Compound & Space group & System & Functional & Remark & Computed band gap [eV] \\
\hline
IrMn$_3$Ti$_4$ & Pmmm & - & r²SCAN & doubtful & 0.00 \\
Ni$_4$CaGe$_6$ & I$\bar{4}$2m & (100) facet, 9.4 Å film & HSE & - & 0.00 \\
NiPdF$_2$ & R$\bar{3}$m & (11$\bar{2}$0) facet, 7.1 Å film & HSE & doubtful & 0.66 \\
GaNb & I4$_1$/amd & - & r²SCAN & - & 0.00 \\
CdAuAgO$_4$ & P$\bar{1}$ & - & HSE & - & 2.26 \\
Ti4AuZnC2 & P-6m2 & - & r²SCAN & - & 0.00 \\
La6Al7 & R-3m & (10-11) surface, 9.9 Å film & r²SCAN+rVV10 & - & 0.00 \\
RhInBr$_6$ & C2 & 2D sheet, 1 layer & sX-LDA & - & 3.24 \\